{"formula": "aqueous conversion of [Mn(NH2OH)(H2O)5]²⁺ (octahedral, sextet, ligand bound by 1 O on N, protonated at amine N) to [Mn(NH2OH)(H2O)5]²⁺ (octahedral, sextet, ligand bound by 1 O on NH, protonated at coordinated O on N)", "case": "ligand, in any protonation state: hydroxylamine", "xc": "ωB97M-V/SMD//B3LYP-D4 with no outer waters", "remark": "not checked against measurements", "standard ΔG at 25 °C [kJ/mol]": 9.7}
{"formula": "aqueous conversion of [CrCl2(H2O)3] (square pyramidal, quintet) to [CrCl2(H2O)4] (octahedral, quintet)", "case": "reaction balanced with liquid water", "xc": "ωB97M-V/SMD//B3LYP-D4 with 12 explicit outer waters and a learned potential's vibrations", "remark": "not checked against measurements; unsure by about 10 kJ/mol", "standard ΔG at 25 °C [kJ/mol]": 4.0}
{"formula": "aqueous conversion of [Co(C6H5N3)(H2O)5]³⁺ (octahedral, singlet, ligand bound by 1 ring N, protonated at ring N) to [Co(C6H5N3)(H2O)5]³⁺ (octahedral, quintet, ligand bound by 1 ring N, protonated at ring N)", "case": "ligand, in any protonation state: benzotriazole", "xc": "ωB97M-V/SMD//B3LYP-D4 with 12 explicit outer waters and a learned potential's vibrations", "remark": "not checked against measurements; unsure by about 10 kJ/mol", "standard ΔG at 25 °C [kJ/mol]": 52.0}
{"formula": "aqueous conversion of [MoO2(C2H2O4)(C2O4)(OH)]⁻ (distorted octahedral, singlet, ligand bound by 3 carboxyl O, protonated at carboxyl O ×2) to [MoO2(C2HO4)(C2O4)(H2O)]⁻ (octahedral, singlet, ligand bound by 3 carboxyl O, protonated at carboxyl O)", "case": "balanced by liquid water; ligand, in any protonation state: oxalate", "xc": "ωB97M-V/SMD//B3LYP-D4 with no outer waters", "remark": "not checked against measurements", "standard ΔG at 25 °C [kJ/mol]": 5.2}
{"formula": "aqueous conversion of [Zr(C2H4NO2)(OH)3(H2O)] (distorted octahedral, singlet, ligand bound by 1 amine N and 1 carboxyl O) to [Zr(C2H5NO2)(OH)4(H2O)] (octahedral, singlet, ligand bound by 1 carboxyl O, protonated at amine N)", "case": "balanced by liquid water; ligand, in any protonation state: glycinate", "xc": "PBE0-D3(BJ)/SMD//B3LYP-D4 with no outer waters", "remark": "not checked against measurements", "standard ΔG at 25 °C [kJ/mol]": 20.4}
{"formula": "the aqueous conversion of [Cu(C2H3O2)2]⁻ (linear, singlet, ligand bound by 2 carboxyl O) to [Cu(C2H3O2)2(H2O)]⁻ (T-shaped, singlet, ligand bound by 2 carboxyl O)", "case": "balanced by liquid water; ligand, in any protonation state: acetate", "xc": "LC-ωPBE-D3(BJ)/SMD//B3LYP-D4 with no outer waters", "remark": "not checked against measurements", "standard ΔG at 25 °C [kJ/mol]": 26.6}
{"formula": "aqueous conversion of C4H3O4⁻ (singlet, protonated at carboxyl O) to C4H3O4⁻ (singlet, closed by a hydrogen bond from an acidic OH to another of its oxygens, protonated at carboxyl O)", "case": "ligand, in any protonation state: maleate", "xc": "ωB97M-V/SMD//B3LYP-D4 with no outer waters", "remark": "not checked against measurements", "standard ΔG at 25 °C [kJ/mol]": -21.6}
{"formula": "the aqueous conversion of [Fe(OH)2(H2O)3] (distorted trigonal bipyramidal, quintet) to [Fe(OH)2(H2O)] (trigonal planar, quintet)", "case": "balanced by liquid water", "xc": "LC-ωPBE-D3(BJ)/SMD//B3LYP-D4 with no outer waters", "remark": "not checked against measurements", "standard ΔG at 25 °C [kJ/mol]": 7.2}
{"formula": "aqueous conversion of [ZrF(OH)3(H2O)2] (octahedral, singlet) to [ZrF(OH)3(H2O)3] (capped trigonal prismatic, singlet)", "case": "reaction balanced with liquid water", "xc": "ωB97M-V/SMD//B3LYP-D4 with 12 explicit outer waters and a learned potential's vibrations", "remark": "not checked against measurements; unsure by about 10 kJ/mol", "standard ΔG at 25 °C [kJ/mol]": 3.0}
{"formula": "aqueous conversion of [MoO3Cl]⁻ (tetrahedral, singlet) to [MoO2Cl(OH)2(H2O)]⁻ (octahedral, singlet)", "case": "reaction balanced with liquid water", "xc": "ωB97M-V/SMD//B3LYP-D4 with no outer waters", "remark": "not checked against measurements", "standard ΔG at 25 °C [kJ/mol]": 25.0}
{"formula": "the aqueous conversion of [Co(C2H2O2S)(H2O)4] (octahedral, quartet, ligand bound by 1 carboxyl O and 1 thiol S) to [Co(C2H2O2S)(H2O)5] (octahedral, quartet, ligand bound by 1 thiol S)", "case": "balanced by liquid water; ligand, in any protonation state: thioglycolate", "xc": "r²SCAN-D4/SMD//B3LYP-D4 with no outer waters", "remark": "not checked against measurements", "standard ΔG at 25 °C [kJ/mol]": 26.5}
{"formula": "aqueous conversion of [Pb(HO2)(OH)(H2O)2] (seesaw, singlet, ligand bound by 1 O, protonated at O) to [Pb(HO2)(OH)(H2O)] (trigonal pyramidal, singlet, ligand bound by 1 O, protonated at O)", "case": "balanced by liquid water; ligand, in any protonation state: peroxide", "xc": "ωB97M-V/SMD//B3LYP-D4 with 12 explicit outer waters and a learned potential's vibrations", "remark": "not checked against measurements; unsure by about 10 kJ/mol", "standard ΔG at 25 °C [kJ/mol]": 10.0}
{"formula": "aqueous conversion of [Pb(HO2)(H2O2)(OH)] (distorted trigonal pyramidal, singlet, ligand bound by 1 O and 1 OH, protonated at O ×2 and coordinated O) to [Pb(HO2)2(H2O)] (trigonal pyramidal, singlet, ligand bound by 2 O, protonated at O ×2)", "case": "balanced by liquid water; ligand, in any protonation state: peroxide", "xc": "ωB97M-V/SMD//B3LYP-D4 with no outer waters", "remark": "not checked against measurements", "standard ΔG at 25 °C [kJ/mol]": -0.9}
{"formula": "aqueous conversion of [Mn(H3SiO4)(H2O)5]⁺ (octahedral, sextet, ligand bound by 1 O, protonated at O ×3) to [Mn(H3SiO4)(H2O)4]⁺ (trigonal bipyramidal, sextet, ligand bound by 1 O, protonated at O ×3)", "case": "balanced by liquid water; ligand, in any protonation state: silicate", "xc": "ωB97M-V/SMD//B3LYP-D4 with no outer waters", "remark": "not checked against measurements", "standard ΔG at 25 °C [kJ/mol]": 5.8}
{"formula": "aqueous conversion of [Hf(C6H6O7)(H2O)5]²⁺ (dodecahedral, singlet, ligand bound by 1 alcohol OH and 2 carboxyl O, protonated at carboxyl O and coordinated alcohol O) to [Hf(C6H6O7)(H2O)6]²⁺ (dodecahedral, singlet, ligand bound by 1 alcohol O and 1 carboxyl O, protonated at carboxyl O ×2)", "case": "balanced by liquid water; ligand, in any protonation state: citrate", "xc": "PBE0-D3(BJ)/SMD//B3LYP-D4 with no outer waters", "remark": "not checked against measurements", "standard ΔG at 25 °C [kJ/mol]": 26.8}
{"formula": "formation of trigonal bipyramidal [VO2Cl(H2O)2] (singlet) from distorted octahedral [VO2Cl(H2O)3] (singlet) in water", "case": "reaction balanced with liquid water", "xc": "PBE0-D3(BJ)/SMD//B3LYP-D4 with no outer waters", "remark": "not checked against measurements", "standard ΔG at 25 °C [kJ/mol]": -1.6}